{"compound": "BaGa(PO4)2", "space_group": "C2/m, monoclinic", "method": "HSE06", "calculated gap of one spin [eV]": 7.06}
{"compound": "In6TeO12", "space_group": "R-3", "method": "r2SCAN", "electrons per atom (filled shells, Te 5p)": 1.3, "band centre from the valence band top (filled shells, Te 5p) [eV]": -5.05, "electrons per atom (filled shells, O 2p)": 4.9, "band centre from the valence band top (filled shells, O 2p) [eV]": -1.97}
{"compound": "BaAgInBi2", "space_group": "I-4m2", "method": "r2SCAN+rVV10", "field gradient Vzz (In) [×10²¹ V/m²]": -1.07, "field gradient's asymmetry (In)": 0.00, "quadrupole coupling size (In) [MHz]": 19.9, "highest NQR line (In) [MHz]": 3.32, "field gradient Vzz (Bi) [×10²¹ V/m²]": -41.6, "field gradient's asymmetry (Bi)": 0.96}
{"compound": "Y6PS5", "space_group": "C2/m, monoclinic", "method": "r2SCAN", "volume [Å³/atom]": 21.4}
{"compound": "Rb2CaBe2S4", "space_group": "C2/m, monoclinic", "method": "r2SCAN shifted to the HSE06 gap", "refractive index at 589 nm (perpendicular to the ab plane)": 2.04, "refractive index at 589 nm (along a)": 2.07, "refractive index at 589 nm (along b)": 2.08}
{"compound": "TiCo4Al3", "space_group": "I4/mmm", "method": "r2SCAN", "nearest neighbours (Co–Al) [Å]": 2.47, "nearest neighbours (Ti–Co) [Å]": 2.50}
{"compound": "YCu3Zn", "space_group": "I4mm, tetragonal", "method": "r2SCAN", "field gradient Vzz (Y) [×10²¹ V/m²]": 3.12, "field gradient's asymmetry (Y)": 0.00, "field gradient Vzz (Zn) [×10²¹ V/m²]": -2.38, "field gradient's asymmetry (Zn)": 0.00, "quadrupole coupling size (Zn) [MHz]": 7.02, "highest NQR line (Zn) [MHz]": 2.10}
{"compound": "YMgPd2", "space_group": "Fm-3m, cubic", "method": "r2SCAN", "remark": "metallic, and in good metals electrons carry most of the heat", "bulk over shear modulus": 3.80, "longitudinal sound speed [km/s]": 4.26, "transverse sound speed [km/s]": 1.88, "mean sound speed [km/s]": 2.12, "Debye temperature [K]": 237, "minimum lattice thermal conductivity [W/(m K)]": 0.63}